HSE06+D3(BJ) run on monoclinic Bi₃SbSTe₅ [Cm], neutral Te vacancy (V_Te) (site 1 of 5), 30-atom supercell finished: calculated largest Eg near the Fermi energy = 0.511 eV, calculated energy of the lowest unoccupied state relative to the highest occupied state = 0.511 eV
r2SCAN+SOC run on tetragonal CaLa₄N₄ [I4/m], (001) facet, slab thickness = 7.9 Å (remark: doubtful: it includes the strain energy of another functional's geometry) finished: surface energy = 0.65 J m⁻²
r²SCAN run on trigonal La₂Pd₄InAl [P3̄m1], (101̄0) facet, slab thickness = 7.8 Å (remark: doubtful) finished: average DOS within approximately ±0.2 eV of the Fermi level = 0.564 states/eV per atom
MACE-MPA-0 (machine-learned potential) run on cubic CsLiSeO₄ [F4̄3m], (110) facet, slab thickness = 5.8 Å finished: surface energy = 0.25 J m⁻²
HSE06 run on tetragonal RhPd₂In₄ [I4/mmm], neutral In-on-Rh antisite (In_Rh), pure-element reservoirs, 28-atom supercell (remark: doubtful: it includes the strain energy of another functional's geometry) finished: ΔEf = 2.40 eV
r²SCAN run on tetragonal BeAl₂SiN₄ [I4̄2m], Cd substitutional on Al (Cd_Al), 1 of 16 replaced finished: calculated largest Eg near the Fermi energy = 3.464 eV, calculated energy of the lowest unoccupied state relative to the highest occupied state = 0.000 eV
r²SCAN run on cubic NbAg₃ [Fm3̄m] finished: volume per atom = 17.3 Å^3/atom
HSE06 run on tetragonal Cu₄In₅Sn₃ [I4̄2m] finished: volume per atom = 21.6 Å^3/atom